DFT results

## MnFe2Ni9 (Cmmm), Ag substituting for Ni (site 4 of 4), 5.56% Ag
r²SCAN results
density of states N(E) averaged over approximately E$_{F}$ ± 0.4 eV: 0.559 states/eV per atom
spin polarisation in the vicinity of the Fermi level: -48.37 %
cell spin magnetic moment: 31.57 μB
largest local spin magnetic moment μ$_{spin}$: 3.723 μB

## CaCu$_{4}$Zn$_{2}$ (I4/mmm)
GGA-PBEsol results
B$_{0}$: 99 GPa